Calculated properties

We ran B2GP-PLYP-D3(BJ)//ωB97X-D3(BJ) on gaseous Rh(PF3)⁺ (triplet, cation of: (trifluorophosphine)rhodium) (remark: the singlet is spin-contaminated, so the true gap is probably about twice this) and found that its electronic energy of the singlet relative to the triplet is 0.29 eV. When a surface C atom (bonded to 3 H, and to O of the adsorbate; 1.4 Å above the adsorbate-free surface's top heavy atom) beside reacted O3 (turned into CH3O3 (with CH3 from the slab, on Si)) on α-cristobalite SiO2(101) with 4.9 Si-CH3 per nm² (coverage 0.61 per nm²) is calculated with r2SCAN+rVV10 (remark: other products may be lower), the bond length C-H is 1.09 Å and the bond length C-O (to the adsorbate) is 1.42 Å. When SiCl2CH2CHCH2(ads) → SiClCH2CHCH2(ads) + Cl(ads) on Si-terminated CoSi2(111) is calculated with harmonic transition-state theory on r2SCAN+rVV10//rev-vdW-DF2 (remark: the same calculation in rev-vdW-DF2 missed its lab check on barriers), the log10 of the forward rate constant in s⁻¹ (200 °C) is 7.8, the log10 of the forward rate constant in s⁻¹ (300 °C) is 8.7, the log10 of the forward rate constant in s⁻¹ (400 °C) is 9.3 and the log10 of the backward rate constant in s⁻¹ (300 °C, per site at unit coverages) is 9.7. When the reaction Ru(CH2CHCH2)2(cod)(g) + 14 NH3(g) → Ru(s) + 14 HCN(g) + 25 H2(g) (cod: 1,5-cyclooctadiene) is calculated with CCSD(T) with measured sublimation enthalpies, the reaction enthalpy at 298 K is 23.62 eV.